First-principles data

formula, symmetry, case, theory, remark, result
LuLaO2, R-3m, "(11-20) surface, 5.1 Å film", PBEsol, -, calculated band gap 0.00 eV
ilmenite CdSnO3, R-3, "neutral Cd-on-Sn antisite, 40-atom cell, from the pure elements", BEEF-vdW, doubtful: it includes the strain energy of another functional's geometry, formation energy 5.08 eV
Sc3CoAl3Sn2, "P31m, #157", "neutral interstitial carbon atom (C_i), 27-atom supercell", LDA, -, density of states within about 0.4 eV of the Fermi level 0.459 states/eV per atom
NbRuCo, -, "thin film exposing the (11-20) face, ca. 8 Å thick, outermost cobalt exchanged for copper", rev-vdW-DF2, -, work function 5.10 eV
YZrAs, P4/nmm, "(100) surface, 10.2 Å film", MS0, -, density of states within about 0.2 eV of the Fermi level 0.963 states/eV per atom
PdSe, P63/mmc, -, vdW-DF3-opt1, -, density of states within about 0.4 eV of the Fermi level 0.549 states/eV per atom
CuGaSn2O6, "R3, #146", "tin-site indium (In_Sn) (site 2 of 2), sublattice concentration 1/8", r2SCAN, -, lattice constant a 5.308 Å; lattice constant c 13.88 Å; mean distance from the doped site to its 6 nearest neighbours 2.176 Å; change in volume per atom -0.051 %
Sc2Ir6B, Fm-3m, -, PBEsol, -, volume 14.1 Å³ per atom